Simulation summary

According to DD-r2SCANH, GaAl<sub>2</sub>P<sub>3</sub> [No. 119] (-1% biaxial strain in the (001) plane) has a calculated bandgap energy of 2.35 eV.